Calculated properties

Calculations on HfSnO4 (Cmmm) (-1% biaxial strain in the (001) plane) with HSE06 hybrid DFT yield a computed min. direct gap of 4.178 eV. With DFT (PBEsol), we obtain for rhombohedral In3AlP2Sb2 (R3m) (-0.5% uniaxial deformation along [11-20]) an a-axis lattice constant of 4.307 Å, a unit-cell parameter c of 42.63 Å, a volumetric mass density of 4.944 g/cm³, a mean nearest-neighbour distance of 2.607 Å, a minimum first-shell distance around Sb of 2.668 Å and a longest Sb bond length in the first coordination shell of 2.784 Å. Calculations on cubic ScAl3N4 (Pm-3m) (external pressure of 8 GPa) with DFT (PBE) yield a mean atomic volume of 9.1 Å^3/atom. Calculations on ZrS2 (Pca21) (+0.75% uniaxial strain along [100]) with DFT (PBEsol) yield an a-axis lattice constant of 6.424 Å, a lattice parameter b of 5.997 Å, a unit-cell parameter c of 6.069 Å, a volumetric mass density of 4.414 g/cm³, a mean nearest-neighbour distance of 2.519 Å and a minimum first-shell distance around Zr of 2.476 Å. Experiment gives unstrained ZrS2 (hexagonal, P-3m1) a density of 3.82 g/cm³ (theoretical density).